At the DFT-LDA level, As2SO2 (space group C2) (remark: doubtful: it includes the strain energy of another functional's geometry) shows an enthalpy of mixing ΔH_mix from the C2 end members As2O3 and As2S3 of 59.47 meV/atom.
According to rev-vdW-DF2, As2S2O (space group C2) (remark: doubtful: the cell and its end members may not have kept one structure) has an enthalpy of mixing ΔH_mix from the C2 end members As2O3 and As2S3 of 74.59 meV/atom.